| Crystal | Symmetry | Method | Remark | Result |
|---|---|---|---|---|
| pyroxene-type BiGaO3 | - | Kwant, on bands from HSE06 with spin-orbit coupling | or less | peak forward tunnelling current -6 log₁₀ of A/cm²; tunnelling current at a reverse bias of 0.3 V -6 log₁₀ of A/cm² |
| Sr2GaSbO6 | I4/m, no. 87 | Kwant, on bands from HSE06 with spin-orbit coupling | or less | peak forward tunnelling current -6 log₁₀ of A/cm²; tunnelling current at a reverse bias of 0.3 V -6 log₁₀ of A/cm² |
| tetragonal SiS2 | I-42d | Kwant, on bands from HSE06 with spin-orbit coupling | or less, for an indirect gap, without phonons | peak forward tunnelling current -6 log₁₀ of A/cm²; tunnelling current at a reverse bias of 0.3 V -6 log₁₀ of A/cm² |
| Ca2SnO4 | Pbam | Kwant, on bands from HSE06 with spin-orbit coupling | or less, for an indirect gap, without phonons | peak forward tunnelling current -6 log₁₀ of A/cm² |